Simulation summary

formula; space group; functional; remark; result
Ti4SnN2O; P-6m2; DFT (r2SCAN); -; "lattice constant a 3.063 Å; lattice constant c 11.83 Å; density 6.119 g/cm³; mean distance to the nearest neighbour 2.205 Å"
Sc2HfN; Immm; DFT (PBEsol); -; "density of states within about 0.2 eV of the Fermi level 0.812 states/eV per atom; mean Fermi velocity 2.843 10⁵ m/s; shear modulus (Hill average) 37.94 GPa; Young's modulus (Hill average) 101.8 GPa; Poisson's ratio (Hill average) 0.341; longitudinal speed of sound in a polycrystal 4.848 km/s"
RbBe4As3; P4/mmm; DFT (r2SCAN); without LO-TO splitting; highest zone-center phonon 560 cm-1
Ga5As4Sb; R3m; DFT (PBEsol); -; volume 23.8 Å³/atom